First-principles data

compound  system  theory  remark  isotropic ¹¹⁵In hyperfine coupling a [MHz]  axial ¹¹⁵In hyperfine coupling b (A∥ = a + 2b) [MHz]
cubic In2O3  substitutional Br impurity at the O site (Br_O), charge +2, spin 1/2, about C1 symmetry, nucleus: In with 6 O at 2.13 to 2.28 Å, 2.28 Å from the atom with the most spin  PBEsol on HSE06 geometries  the isotropic part lacks core polarization  -56.4  -1.59